Calculated properties

Within MACE-MPA-0 (machine-learned potential), Sc2Ru2AsP (P-6) is found to have a volume of 15.8 Å³ per atom.

Within PBE, Cs6Cr2O5 (Cm) (+1% uniaxial strain along [100]) is found to have a longest distance from Cr to its first shell of neighbours of 1.855 Å and a mean transverse strain of -0.229 %.

spinel MgCo2O4 (started as Fd-3m) was studied in MACE-MPA-0 (machine-learned potential), where its bulk modulus equals 150 GPa.

Hg2BrI (I4mm) (+3% biaxial strain in the (110) plane) was studied in PBEsol, where its lowest optical phonon at the zone centre (negative if imaginary) equals 15.48 cm⁻¹, its mean electronic relative permittivity equals 7.408 and its long-wavelength refractive index (mean over directions) equals 2.722.